- ZrHfS2Se2, isolated sheet, cell parameters taken from ZrPtS2Se2: PBEsol CBM depth below vacuum 5.34 eV
- fcc copper: revPBE elastic tensor component C44 83.25 GPa; vs experimental value: C44 75.4 GPa (single crystal, 298 K, adiabatic)
- GeSiO4 (P63mc): PBEsol (remark: doubtful) m_h* (harmonic average over directions) 1.820 m_0
- barium oxide (BaO) (P4/nmm): LDA (VWN) electron effective mass 0.75 m_0; vs experimental value: BaO (phase not stated): electron mass 0.86 m_e (500 to 700 K, polaron, Hall mobility)
- rock-salt CaS (Fm-3m), -1.5% biaxial strain in the (001) plane: r2SCAN m_h* (harmonic average over directions) 0.514 m_0
- CdBr2, sheet: HSE06 CBM depth below vacuum 3.69 eV
- RuRhCo2 (R-3m): PBEsol mean atomic volume 12.0 Å³ per atom
- ScGa3O6 (R3): SevenNet-l3i5 (machine-learned potential) elastic tensor component C44 64.80 GPa, isotropic Poisson ratio (VRH) 0.323, polycrystalline longitudinal elastic wave velocity v_l 7.130 km/s, transverse wave speed c_T in a polycrystalline solid 3.647 km/s, Debye temperature from elastic constants 554.9 K
- WTiGe2Si2 (P4mm): LAK (remark: doubtful: it includes the strain energy of another functional's geometry) E_f -0.06 eV per atom
- HfZrN2 (P-6m2): optB88-vdW mean atomic volume 11.8 Å³ per atom
- HfPtSe4 (C2/m): PBE+D3(BJ) mean atomic volume 22.7 Å³ per atom
- BaAl2ZrO6 (R32): r2SCAN calculated smallest direct gap 3.571 eV